At the rev-vdW-DF2 level, HfSSe stacked AbC AcB on a HfS2 layer, its S side down and Se side up (S-Hf-Se) (sites lettered from the bottom, anions in capitals, strained to a common lattice) (remark: not checked against measurements; sensitive to the choice of valence shells) shows an interlayer spacing between the facing atomic planes of 3.022 Å.
At the LDA level, a 0°-aligned MgCl2 van der Waals bilayer with no lateral offset (AbC AbC) (sites lettered from the bottom, anions in capitals) (remark: not checked against measurements) shows an interlayer spacing between the facing atomic planes of 2.964 Å, an interlayer shear mode of rigid layers of 20.6 cm-1 and an interlayer breathing mode of rigid layers of 43.4 cm-1.
According to r²SCAN+rVV10, a bilayer van der Waals heterostructure of MgBr2 on ZrSe2 in the antiparallel AbC AcB configuration (sites lettered from the bottom, anions in capitals, strained to a common lattice) (remark: not checked against measurements) has an interlayer spacing between the facing atomic planes of 3.232 Å, an electrostatic potential step (vacuum above minus below) of 120.7 mV, an interlayer shear mode of rigid layers of 15.1 cm-1, an interlayer breathing mode of rigid layers of 30.9 cm-1 and an electron transfer from the lower layer to the upper of -2.81 ×10¹² cm⁻².
According to LDA, a bilayer of GaSe-type GaInTe2 (Te-In-Ga-Te from the bottom) on GaSe-type GaInTe2 (Te-Ga-In-Te from the bottom) in AbbA BaaB stacking (sites lettered from the bottom, anions in capitals) (remark: not checked against measurements) has an interlayer spacing between the facing atomic planes of 3.197 Å, an interlayer shear mode of rigid layers of 12.6 cm-1 and an interlayer breathing mode of rigid layers of 23.2 cm-1.
At the r²SCAN+rVV10 level, 2L WSSe (SWSe–SeWS, AbA BcB stacking) (at -2% biaxial strain, sites lettered from the bottom, anions in capitals) (remark: not checked against measurements) shows an interlayer spacing between the facing atomic planes of 3.359 Å, an electrostatic potential step (vacuum above minus below) of -28.6 mV, an interlayer shear mode of rigid layers of 13.7 cm-1, an interlayer breathing mode of rigid layers of 25.8 cm-1, a splitting of the top two valence bands at K of 37 meV and a mean electrostatic potential at the upper layer's atoms minus the lower's of -27.0 mV.
According to r²SCAN+rVV10, a SnSSe (S-Sn-Se from the bottom) on SnS2 bilayer in AbC AbC stacking (sites lettered from the bottom, anions in capitals, strained to a common lattice) (remark: not checked against measurements) has an interlayer spacing between the facing atomic planes of 3.019 Å, an electrostatic potential step (vacuum above minus below) of 303.1 mV, an interlayer shear mode of rigid layers of 18.9 cm-1, an interlayer breathing mode of rigid layers of 29.9 cm-1 and an electron transfer from the lower layer to the upper of 0.05 ×10¹² cm⁻².
According to LDA, a parallel bilayer of CdI2-type ZnBr2 on GaSe in AbbA BcA stacking (sites lettered from the bottom, anions in capitals, strained to a common lattice) (remark: not checked against measurements) has an interlayer spacing between the facing atomic planes of 3.146 Å, an electrostatic potential step (vacuum above minus below) of 77.8 mV, an interlayer shear mode of rigid layers of 13.7 cm-1 and an interlayer breathing mode of rigid layers of 26.9 cm-1.
At the r²SCAN+rVV10 level, a bilayer of α-In2Se3-type In2Te3 (fourfold side down) in AbBcA BcCaB stacking (sites lettered from the bottom, anions in capitals) (remark: rough, as the gap is nearly or fully closed; a layer's own planes slip at some shifts, so it may keep its form only by symmetry) shows an interlayer spacing between the facing atomic planes of 3.263 Å, an interlayer shear mode of rigid layers of 11.6 cm-1 and an interlayer breathing mode of rigid layers of 17.1 cm-1.
At the rev-vdW-DF2 level, a bilayer of H-MoSTe (S-Mo-Te from the bottom) on H-MoSTe (Te-Mo-S from the bottom) in AbA BcB stacking (sites lettered from the bottom, anions in capitals) (remark: not checked against measurements; sensitive to the choice of valence shells) shows an interlayer spacing between the facing atomic planes of 2.913 Å.
According to LDA, a bilayer of GaSe-type GaInS2 (S-Ga-In-S from the bottom) on PtSe2 in AbC AccA stacking (sites lettered from the bottom, anions in capitals, strained to a common lattice) (remark: not checked against measurements) has an interlayer spacing between the facing atomic planes of 2.828 Å, an electrostatic potential step (vacuum above minus below) of -198.3 mV, an interlayer shear mode of rigid layers of 18.7 cm-1 and an interlayer breathing mode of rigid layers of 27.1 cm-1.
At the LDA level, a bilayer of GaSe-type Ga2SeTe (Se-Ga-Ga-Te from the bottom) on ZrSe2 in AbC AccA stacking (sites lettered from the bottom, anions in capitals, strained to a common lattice) (remark: not checked against measurements; rough, as the gap is nearly or fully closed) shows an interlayer spacing between the facing atomic planes of 2.947 Å, an electrostatic potential step (vacuum above minus below) of 514.1 mV, an interlayer shear mode of rigid layers of 15.6 cm-1 and an interlayer breathing mode of rigid layers of 30.9 cm-1.
According to optB86b-vdW, two-layer CaI2 with antiparallel alignment and atomic planes ordered AbC AcB from bottom to top (sites lettered from the bottom, anions in capitals) (remark: not checked against measurements; sensitive to the choice of valence shells) has an interlayer spacing between the facing atomic planes of 3.429 Å.